A C(i)^{0} center in Zn2RhTi3 in P4mm (supercell size: 24 atoms) was studied in BEEF-vdW, where its N(E) within ~0.4 eV of E_F equals 0.864 states/eV per atom.
A Ba(i)^{0} center in In6ZnBa in P4/mmm (supercell size: 32 atoms) was studied in DFT-PBEsol, where its N(E) within ~0.4 eV of E_F equals 0.345 states/eV per atom.
Cu substituting for Zn in Pt2ZnGa2 in P-3m1 (1 in 6) was studied in HSE12s, where its N(E) within ~0.4 eV of E_F equals 0.274 states/eV per atom.
Ti substituting for Fe (next to 4 Fe and 4 Si) in Fe3Si in Fm-3m (1 in 24) was studied in OFR2, where its N(E) within ~0.4 eV of E_F equals 0.821 states/eV per atom, its spin polarization near E_F equals -7.99 %, its total spin magnetic moment of the cell equals 40.47 μ_B and its largest atomic spin magnetic moment equals 2.522 μ_B.
Ga3Pt4YLa2 in C222 was studied in DFT-r2SCAN (remark: doubtful), where its N(E) within ~0.4 eV of E_F equals 0.617 states/eV per atom.
A V(Sc)^{0} center (12-fold site) in Pd2Sc2Ge3 in P21/m (supercell size: 28 atoms) was studied in DFT-r2SCAN, where its N(E) within ~0.4 eV of E_F equals 0.443 states/eV per atom.
Within r2SCAN+SOC, a Sn(Nb) center (site 2 of 2) in VNb3Ta2N6 in P-6m2 (substituted fraction x = 1/12) is found to have a N(E) within ~0.4 eV of E_F of 0.267 states/eV per atom.
HfLa3Sb5 in P63/mcm was studied in r2SCAN+SOC, where its N(E) within ~0.4 eV of E_F equals 0.288 states/eV per atom.
Within optPBE-vdW, BiPt9Hf2 in P4/mmm is found to have a N(E) within ~0.4 eV of E_F of 0.438 states/eV per atom.
Cu2I3 in Cc was studied in PBEsol+D3(BJ), where its N(E) within ~0.4 eV of E_F equals 0.926 states/eV per atom.
Within HISS, GaZnMg in C2/m is found to have a N(E) within ~0.4 eV of E_F of 0.248 states/eV per atom.
Within DFT-PBEsol, an Al(Rh)^{0} center in Al6RhBa in P4/mmm (supercell size: 32 atoms) is found to have a N(E) within ~0.4 eV of E_F of 0.326 states/eV per atom.
Cd4Pd4Sr5Ba in C2 was studied in DFT-r2SCAN, where its N(E) within ~0.4 eV of E_F equals 0.481 states/eV per atom and its Ba3Pd2Cd2–Sr3Pd2Cd2 mixing energy (Immm endmembers as reference) equals 2.740 meV per atom.
CdCu4Yb in F-43m was studied in PBEsol+SOC (remark: doubtful), where its N(E) within ~0.4 eV of E_F equals 1.752 states/eV per atom.
IrMnCaO4 in P2/m was studied in DFT-r2SCAN, where its N(E) within ~0.4 eV of E_F equals 0.155 states/eV per atom, its spin polarization near E_F equals 69.80 % and its largest atomic spin magnetic moment equals 3.465 μ_B.
A Pb(Ag) center in ZnCuAgGeTe4 in I-4 (substituted fraction x = 1/4) was studied in DFT-PBEsol, where its N(E) within ~0.4 eV of E_F equals 0.287 states/eV per atom.
A neutral In vacancy in Ba2SrInO in P4/mmm (40-atom cell) was studied in HSE03, where its N(E) within ~0.4 eV of E_F equals 0.498 states/eV per atom.
W2Mo5 in I4/mmm was studied in r2SCAN+SOC, where its N(E) within ~0.4 eV of E_F equals 0.534 states/eV per atom.
Within rVV10, Ta4Zr4Se15S in P3m1 is found to have a N(E) within ~0.4 eV of E_F of 0.401 states/eV per atom.
Within DFT-r2SCAN, a W(Ti) center in AuVTi2 in P42/mmc (substituted fraction x = 1/16) is found to have a N(E) within ~0.4 eV of E_F of 0.991 states/eV per atom.
A V(Ir)^{0} center (9-fold site) in IrTiSc in P31m (supercell size: 27 atoms) was studied in DFT-HSE06, where its N(E) within ~0.4 eV of E_F equals 0.718 states/eV per atom.
PtSc3C in Imma was studied in r2SCAN+SOC, where its N(E) within ~0.4 eV of E_F equals 0.734 states/eV per atom.
MoNb2Zr3N6 in P3m1 was studied in DFT-PBEsol, where its N(E) within ~0.4 eV of E_F equals 0.399 states/eV per atom.
Within DFT-PBEsol, a neutral Ti-on-Al antisite (next to 9 Al and 3 Ti) in TiAgAl3 in R3m (35-atom cell) is found to have a N(E) within ~0.4 eV of E_F of 0.582 states/eV per atom.